Calculated properties

At the SOGGA level, Au5Ni (space group P4/mmm) shows a theoretical band gap of 0.0 eV.
According to r²SCAN, monoclinic AsBaP (space group P2_1/m, no. 11) has a volume of 28 Å³/atom.
According to r²SCAN, tetragonal BLaRh2Zn2 (space group P4/mmm, no. 123) has a formation energy of -0.6 eV/atom.
According to HSE06, rhombohedral Hg2S3SeZn2 (space group R3m, no. 160) has a theoretical smallest direct gap of 1.173 eV and a hole mass (harmonic mean over directions) of 0.293 m_e.
At the HSE06 level, hexagonal AlCo3Ge2 (space group P6/mmm, no. 191) (lattice fixed to that of SnCo3Ge2) shows a density of states within about 0.2 eV of the Fermi level of 0.236 states/eV per atom, a spin polarisation near the Fermi level of -15.32 % and a largest spin moment on one atom of 0.635 μB.
At the PET-OMat-S (machine-learned potential) level, monoclinic Bi2CsRbS4 (space group C2, no. 5) (remark: without LO-TO splitting) shows a highest zone-center phonon of 298 cm-1.
At the PBEsol level, rhombohedral I6In2LuRb (space group R3, no. 146) (remark: doubtful) shows an electron effective mass of 2.06 m_e.
At the OFR2 level, tetragonal Ba2CuO2Se (space group P4/mmm, no. 123) shows a volume of 20 Å³/atom.